r2SCAN+rVV10 gives HgZnTe2 (Pmn21) a mean Bader charge (Hg) of 0.17 e, a mean Bader charge (Zn) of 0.61 e and a mean Bader charge (Te) of -0.39 e.

r2SCAN meta-GGA gives gamma-lithium boron nitride a mean Bader charge (Li) of 0.88 e, a mean Bader charge (B) of 2.10 e and a mean Bader charge (N) of -2.37 e.

r2SCAN meta-GGA gives Fe15Mn2Sm2 (R-3m) a mean Bader charge (Sm) of 1.45 e, a mean Bader charge (Mn) of 0.33 e and a mean Bader charge (Fe) of -0.24 e.

r2SCAN+U gives SnMnZnF6 (P-31c) a mean Bader charge (Zn) of 1.51 e, a mean Bader charge (Mn) of 1.65 e, a mean Bader charge (Sn) of 1.71 e and a mean Bader charge (F) of -0.81 e.

r2SCAN meta-GGA predicts that Bi2SmO4I (P4/mmm) has a mean Bader charge (Sm) of 2.25 e, a mean Bader charge (Bi) of 1.83 e, a mean Bader charge (O) of -1.32 e and a mean Bader charge (I) of -0.65 e.

r2SCAN meta-GGA gives CrB-type NiZr a mean Bader charge (Zr) of 1.45 e and a mean Bader charge (Ni) of -1.45 e.

r2SCAN meta-GGA gives NpHgSr2O6 (C2/m) a mean Bader charge (Sr) of 1.64 e, a mean Bader charge (Hg) of 1.08 e, a mean Bader charge (Np) of 2.73 e and a mean Bader charge (O) of -1.18 e.

r2SCAN meta-GGA predicts that Al5PtNiLa (Imm2) has a mean Bader charge (La) of 1.50 e, a mean Bader charge (Ni) of -3.52 e, a mean Bader charge (Pt) of -4.29 e and a mean Bader charge (Al) of 1.26 e.

r2SCAN meta-GGA gives La10Ge3P3 (P-62m) a mean Bader charge (La) of 1.16 e, a mean Bader charge (Ge) of -1.88 e and a mean Bader charge (P) of -1.82 e.

r2SCAN+rVV10 predicts that C11H15ClN4O (P-1) has a mean Bader charge (C) of 0.46 e, a mean Bader charge (H) of 0.10 e, a mean Bader charge (O) of -1.19 e, a mean Bader charge (N) of -1.31 e and a mean Bader charge (Cl) of -0.23 e.

r2SCAN+rVV10 predicts that MgLiFrS2 (I-4m2) has a mean Bader charge (Fr) of 0.81 e, a mean Bader charge (Li) of 0.87 e, a mean Bader charge (Mg) of 1.66 e and a mean Bader charge (S) of -1.67 e.

r2SCAN meta-GGA gives NiAs-type SnPt a mean Bader charge (Pt) of -0.92 e and a mean Bader charge (Sn) of 0.92 e.